Simulation summary

Calculations on Fr2PtSb2 (space group Cmcm) with r2SCAN+rVV10 yield a cell volume per atom of 40.0 Å3/atom.
With DFT (r2SCAN), we obtain for La3MgIr2 (space group Ibam) a cell volume per atom of 28.2 Å3/atom.